Calculated properties

ωB97M-V//r2SCAN+rVV10 run on a-SiO2 with a surface OH coverage of 4.1 per nm², reaction O-[C3H9Si]* + Ta(NMe2)5 → O-Ta(NMe2)4* + [C3H9Si]NMe2 (Ta(NMe2)5 = pentakis(dimethylamido)tantalum) at a full inhibitor layer of (dimethylamino)trimethylsilane (bound by SiMe3(NMe2) + H* → SiC3H9* + C2H7N; 2.8 per nm²), less one molecule per cell,, supercell area of 1.45 nm² (remark: not checked against measurements; a higher saddle may lie on the way; one patch of a glass that a learned potential made; the slab has a lower form) finished: transition-state energy (relative to the separated reactants) = 1.91 eV, activation barrier (from the adsorbed state) = 2.73 eV
rev-vdW-DF2//r2SCAN+rVV10 run on clean (0001) surface of ruthenium, reaction Ru(cymene)(chd) → Ru(cymene)* + chd* (Ru(cymene)(chd) = (1,3-cyclohexadiene)(p-cymene)ruthenium) at a full inhibitor layer of acetic acid (bound by AcOH → C2H3O2* + ½ H2; 7.6 per nm²), supercell area of 1.57 nm² (remark: not checked against measurements; a surface atom is drawn up, over an unknown barrier; from a constrained structure, not a true saddle; the inhibitors move aside, over an unknown barrier) finished: transition-state energy (relative to the separated reactants) = 6.69 eV, activation barrier (from the adsorbed state) = 7.17 eV, shift of the transition-state energy by the inhibitor (inhibited less uninhibited surface, each at its best site) = 8.90 eV